Simulation summary

monoclinic Ga4SnO8 in No. 12; r2SCAN+rVV10; Wad on Ni(111) (r²SCAN+rVV10): 0.85 J m-2
film of Pd2Si(11-21) on Zn2PN3(100); r2SCAN+rVV10 with HSE06 band edges (remark: this method failed a lab check: a barrier's change between two metals on one substrate); electron injection barrier: 2.02 eV; hole injection barrier: 2.19 eV
arsenene monolayer supported on Ni(100); r2SCAN+rVV10 (remark: the sheet didn't stay whole); Wad (unrelaxed): 2.11 J m-2; sheet-to-surface distance: 2.01 Å; WF of the contact: 5.04 eV; change in E_vac after adding the 2D layer: -0.411 eV
I4/mmm ZrH2(101) on P-4m2 Si3Ge(110) [diamond structure (100)], fit 2; r2SCAN+rVV10; minimum interfacial distance: 2.36 Å
orthorhombic BiVO4(001) with a Mo2GaC(0001) overlayer; r2SCAN+rVV10 (remark: this method failed a lab check: work of separation); work of separation W_sep: 2.45 J m-2
Si0.3125Ge0.6875/Si0.5Ge0.5 heterostructure (substrate: Si0.5Ge0.5(001)); HSE06+SOC; CBM of the second layer relative to the first layer: -0.121 eV; VBM of the first layer relative to the second layer: 0.197 eV; theoretical Eg(first layer): 0.892 eV; theoretical Eg(second layer): 0.968 eV
Cu2GeSe3(010) with an AlP(110) overlayer; r2SCAN+rVV10; work of separation W_sep: 1.74 J m-2; minimum interfacial distance: 2.23 Å; interface dipole: -0.287 eV
CaIn2P2 in P63/mmc; an estimate of the branch point (r2SCAN+rVV10); E_CNL − EV: -0.34 eV